{"compound": "AlGa3GeO8", "space_group": "Cm", "method": "DFT-PBEsol", "bulk modulus B [GPa]": 165}
{"compound": "Ta₂Ni₄Al₃Ga₃", "space_group": "I4/mmm, tetragonal", "method": "DFT-PBEsol", "bulk modulus B [GPa]": 175}